Calculated properties

According to DFT-r2SCAN, Hg2Cd2BeSe5 [I-4m2] has an average electron effective mass of 0.06 m₀.
According to DFT-HSE06, AlLiCs2Cl6 [Fm-3m] (ε_biax = +0.75% in the (111) plane) has a computed smallest valence-to-conduction band gap at the same k-point of 5.310 eV, an E_strain of 0.461 meV/atom and an average in-plane stress (tensile positive) of 0.368 GPa.